formula; system; method; remark; result
amorphous InGaZnO_x (In/Ga/Zn molar ratio 2/1/2); Zn atom (bonded to 4 O at 1.91 to 2.04 Å), defect-free, quenched sample 5; HSE06 on r2SCAN geometries; "such values missed their lab check; a learned potential made the glass"; quadrupole coupling C_Q of ⁶⁷Zn 16.4 MHz
amorphous Ga-Zn oxide (Ga:Zn = 2:1); "Zn atom (bonded to 4 O; 3.74 Å from the defect) at an O vacancy holding two H (charge 0; as two H on metals; the missing O was bonded to 2 Ga and 2 Zn; nearest metals Zn at 1.7 Å, Ga at 2.0 Å, Ga at 2.2 Å, Zn at 2.4 Å and Zn at 3.5 Å)"; LAK on r2SCAN geometries; "such values missed their lab check; a learned potential made the glass; the sign means little, as η is near 1"; quadrupole coupling C_Q of ⁶⁷Zn 17.3 MHz
a-InGaZnO4 (cooling rate 3 K/ps); Zn atom (bonded to 4 O at 1.85 to 2.14 Å), defect-free, quenched sample 6; HSE06 on r2SCAN geometries; "such values missed their lab check; a learned potential made the glass"; quadrupole coupling C_Q of ⁶⁷Zn 34.1 MHz
amorphous InGaZnO_x (In/Ga/Zn molar ratio 1/2/1); "Zn atom (bonded to 4 O; 2.70 Å from the defect) at interstitial H (charge -1; as H on metal; nearest metals Ga at 1.6 Å, Ga at 2.7 Å, Zn at 2.7 Å, Zn at 3.0 Å and Zn at 3.3 Å)"; LAK on r2SCAN geometries; "such values missed their lab check; a learned potential made the glass; usually not the lowest form at this charge"; quadrupole coupling C_Q of ⁶⁷Zn -11.2 MHz
amorphous indium zinc oxide with an atomic In:Zn ratio of 1:2; "Zn atom (bonded to 5 O; to 4 O without the defect; 2.52 Å from the defect) at interstitial H (charge -1; as a hydroxyl; nearest metals Zn at 2.4 Å, Zn at 2.5 Å, In at 2.9 Å, Zn at 3.0 Å and In at 3.1 Å)"; LAK on r2SCAN geometries; "such values missed their lab check; a learned potential made the glass; it may ionize in a larger cell; metals trap two of the electrons, and in HSE06 such forms are almost never as stable as charge +1; includes a lasting rearrangement of the glass"; quadrupole coupling C_Q of ⁶⁷Zn 20.7 MHz
amorphous gallium zinc oxide with an atomic Ga:Zn ratio of 1:5; "Zn atom (bonded to 4 O; 2.55 Å from the defect) at interstitial H (charge +1; as a hydroxyl; nearest metals Zn at 2.5 Å, Zn at 2.6 Å, Zn at 2.6 Å, Zn at 2.7 Å and Zn at 2.7 Å)"; LAK on r2SCAN geometries; "such values missed their lab check; a learned potential made the glass; includes a lasting rearrangement of the glass"; quadrupole coupling C_Q of ⁶⁷Zn 37.5 MHz
amorphous gallium zinc oxide with an atomic Ga:Zn ratio of 1:2; "Zn atom (bonded to 4 O; 3.53 Å from the defect) at an O vacancy (charge 0; the missing O was bonded to 1 Ga and 2 Zn; nearest metals Zn at 1.3 Å, Ga at 1.6 Å, Zn at 1.7 Å, Zn at 3.4 Å and Ga at 3.5 Å)"; LAK on r2SCAN geometries; "such values missed their lab check; a learned potential made the glass"; quadrupole coupling C_Q of ⁶⁷Zn 17.4 MHz
amorphous InGaZnO_x (In/Ga/Zn molar ratio 2/1/1); "Zn atom (neighbours O at 1.90, 1.97 and 2.02 Å; H at 1.64 Å; nearest metal Zn at 2.72 Å; 1.64 Å from the defect) at an O vacancy with one H 2.3 Å away (charge -1; as H on metal; the missing O was bonded to 1 In, 1 Ga and 1 Zn; the metals nearest to the vacant site are Ga at 1.6 Å, In at 1.8 Å, Zn at 2.6 Å, Zn at 2.9 Å and Ga at 3.4 Å)"; HSE06 on r2SCAN geometries; "such values missed their lab check; a learned potential made the glass; metals trap two of the electrons, and in HSE06 such forms are almost never as stable as charge +1; the sign means little, as η is near 1"; "quadrupole coupling C_Q of ⁶⁷Zn -20.0 MHz; field-gradient asymmetry η 0.88"
amorphous indium zinc oxide with an atomic In:Zn ratio of 5:1; "Zn atom (bonded to 4 O; 2.36 Å from the defect) (the lower in coupling of 2 such) at an O vacancy holding two H (charge +2; as one H on metal and a hydroxyl; the missing O was bonded to 3 In; nearest metals In at 2.0 Å, In at 2.1 Å, In at 2.3 Å, Zn at 3.4 Å and In at 3.6 Å)"; HSE06 on r2SCAN geometries; "such values missed their lab check; a learned potential made the glass"; quadrupole coupling C_Q of ⁶⁷Zn -16.4 MHz
amorphous InGaZnO_x (In/Ga/Zn molar ratio 2/3/1); "Zn atom (bonded to 5 O; to 4 O without the defect; 2.44 Å from the defect) at interstitial H (charge -1; as a hydroxyl; nearest metals Zn at 2.4 Å, Ga at 2.6 Å, In at 2.7 Å, In at 2.8 Å and Ga at 3.0 Å)"; LAK on r2SCAN geometries; "such values missed their lab check; a learned potential made the glass; it may ionize in a larger cell; metals trap two of the electrons, and in HSE06 such forms are almost never as stable as charge +1"; quadrupole coupling C_Q of ⁶⁷Zn -27.2 MHz
amorphous InGaZnO_x (In/Ga/Zn molar ratio 1/3/2); "Zn atom (bonded to 4 O; 2.85 Å from the defect) at an O vacancy holding two H (charge +2; as one H on metal and a hydroxyl; the missing O was bonded to 1 Ga and 3 Zn; nearest metals Zn at 1.8 Å, Zn at 1.9 Å, Ga at 2.2 Å, Zn at 2.9 Å and Ga at 3.3 Å)"; r2SCAN; "such values missed their lab check; a learned potential made the glass"; "quadrupole coupling C_Q of ⁶⁷Zn 35.1 MHz; field-gradient asymmetry η 0.83"
amorphous indium zinc oxide with an atomic In:Zn ratio of 1:3; "Zn atom (neighbours O at 1.87, 1.87 and 1.90 Å; nearest metal Zn at 2.74 Å; 3.6 Å from the defect) at interstitial H (charge +1; as a hydroxyl; nearest metals Zn at 2.4 Å, Zn at 2.5 Å, In at 2.6 Å, In at 2.9 Å and Zn at 2.9 Å)"; r2SCAN; "such values missed their lab check; a learned potential made the glass; includes a lasting rearrangement of the glass"; "quadrupole coupling C_Q of ⁶⁷Zn 56.5 MHz; field-gradient asymmetry η 0.19"
amorphous InGaZnO_x (In/Ga/Zn molar ratio 1/1/2); "Zn atom (neighbours O at 1.88, 1.89 and 1.95 Å; nearest metal In at 2.95 Å; 2.12 Å from the defect) at an O vacancy (charge +2; the missing O was bonded to 1 Ga and 3 Zn; nearest metals Zn at 2.1 Å, Zn at 2.3 Å, Ga at 2.9 Å, Zn at 2.9 Å and Zn at 3.4 Å)"; HSE06 on r2SCAN geometries; "such values missed their lab check; a learned potential made the glass"; "quadrupole coupling C_Q of ⁶⁷Zn 50.2 MHz; field-gradient asymmetry η 0.46"
amorphous In-Ga-Zn oxide (In:Ga:Zn = 2:1:3); "Zn atom (bonded to 4 O; 3.25 Å from the defect) at interstitial H (charge -1; as a hydroxyl; nearest metals Zn at 2.4 Å, Ga at 2.4 Å, Zn at 2.4 Å, Zn at 2.7 Å and Ga at 3.1 Å)"; HSE06 on r2SCAN geometries; "such values missed their lab check; a learned potential made the glass; it may ionize in a larger cell; metals trap two of the electrons, and in HSE06 such forms are almost never as stable as charge +1"; quadrupole coupling C_Q of ⁶⁷Zn 25.3 MHz
amorphous indium zinc oxide with an atomic In:Zn ratio of 1:5; Zn atom (bonded to 4 O at 1.93 to 2.14 Å), defect-free, quenched sample 5; HSE06 on r2SCAN geometries; "such values missed their lab check; a learned potential made the glass"; quadrupole coupling C_Q of ⁶⁷Zn 31.3 MHz
amorphous gallium zinc oxide with an atomic Ga:Zn ratio of 5:1; Zn atom (bonded to 5 O at 1.99 to 2.09 Å), defect-free, quenched sample 6; r2SCAN; "such values missed their lab check; a learned potential made the glass"; "quadrupole coupling C_Q of ⁶⁷Zn 17.0 MHz; field-gradient asymmetry η 0.25"
amorphous InGaZnO_x (In/Ga/Zn molar ratio 1/1/4); "Zn atom (with a share of the trapped electrons; neighbours O at 1.98, 2.04 and 2.13 Å; nearest metal Ga at 2.56 Å; 1.64 Å from the defect) at an O vacancy with one H 2.1 Å away (charge -1; as H on metal; the missing O was bonded to 1 Ga and 2 Zn; the metals nearest to the vacant site are Ga at 1.5 Å, Zn at 1.6 Å, Zn at 1.9 Å, Ga at 3.3 Å and Zn at 3.4 Å)"; r2SCAN; "such values missed their lab check; a learned potential made the glass; it may ionize in a larger cell; metals trap two of the electrons, and in HSE06 such forms are almost never as stable as charge +1"; "quadrupole coupling C_Q of ⁶⁷Zn -18.3 MHz; field-gradient asymmetry η 0.82"
amorphous indium zinc oxide with an atomic In:Zn ratio of 2:1; Zn atom (bonded to 4 O at 1.87 to 2.19 Å), defect-free, quenched sample 3; r2SCAN; "such values missed their lab check; a learned potential made the glass"; "quadrupole coupling C_Q of ⁶⁷Zn 34.9 MHz; field-gradient asymmetry η 0.63"
amorphous InGaZnO_x (In/Ga/Zn molar ratio 3/1/1); Zn atom (bonded to 4 O at 1.89 to 2.03 Å), defect-free, quenched sample 6; HSE06 on r2SCAN geometries; "such values missed their lab check; a learned potential made the glass"; quadrupole coupling C_Q of ⁶⁷Zn 28.5 MHz
amorphous gallium zinc oxide with an atomic Ga:Zn ratio of 1:1; "Zn atom (bonded to 4 O; 3.42 Å from the defect) at an O vacancy holding two H (charge 0; as two H on metals; the missing O was bonded to 1 Ga and 2 Zn; nearest metals Ga at 1.8 Å, Zn at 2.0 Å, Zn at 2.1 Å, Zn at 2.8 Å and Zn at 3.7 Å)"; LAK on r2SCAN geometries; "such values missed their lab check; a learned potential made the glass"; quadrupole coupling C_Q of ⁶⁷Zn -12.4 MHz
amorphous InGaZnO_x (In/Ga/Zn molar ratio 4/1/1); "Zn atom (with a share of the trapped electrons; neighbours O at 1.93, 1.94 and 2.15 Å; nearest metal In at 2.64 Å; 1.76 Å from the defect) at an O vacancy with one H 3.6 Å away (charge -1; as H on metal; the missing O was bonded to 2 In, 1 Ga and 1 Zn; the metals nearest to the vacant site are Zn at 1.8 Å, In at 1.8 Å, Zn at 2.5 Å, In at 2.7 Å and In at 3.5 Å)"; HSE06 on r2SCAN geometries; "such values missed their lab check; a learned potential made the glass; it may ionize in a larger cell; metals trap two of the electrons, and in HSE06 such forms are almost never as stable as charge +1"; "quadrupole coupling C_Q of ⁶⁷Zn 24.6 MHz; field-gradient asymmetry η 0.32"
amorphous InGaZnO_x (In/Ga/Zn molar ratio 1/3/6); "Zn atom (with a share of the trapped electrons; neighbours O at 1.99, 2.03 and 2.15 Å; nearest metal Zn at 2.41 Å; 2.61 Å from the defect) at interstitial H (charge -1; as a hydroxyl; nearest metals Zn at 2.6 Å, Zn at 2.6 Å, Zn at 2.6 Å, Ga at 2.6 Å and Zn at 2.8 Å)"; LAK on r2SCAN geometries; "such values missed their lab check; a learned potential made the glass; it may ionize in a larger cell; metals trap two of the electrons, and in HSE06 such forms are almost never as stable as charge +1; includes a lasting rearrangement of the glass"; "quadrupole coupling C_Q of ⁶⁷Zn 24.2 MHz; field-gradient asymmetry η 0.57"
amorphous InGaZnO_x (In/Ga/Zn molar ratio 1/4/1); "Zn atom (bonded to 4 O; 3.24 Å from the defect) at an O vacancy holding one H (charge -1; as H on metal; the missing O was bonded to 1 In and 2 Ga; nearest metals Ga at 1.8 Å, Ga at 2.0 Å, In at 2.5 Å, Zn at 3.3 Å and Ga at 3.4 Å)"; r2SCAN; "such values missed their lab check; a learned potential made the glass; it may ionize in a larger cell; metals trap two of the electrons, and in HSE06 such forms are almost never as stable as charge +1"; "quadrupole coupling C_Q of ⁶⁷Zn -25.6 MHz; field-gradient asymmetry η 0.58"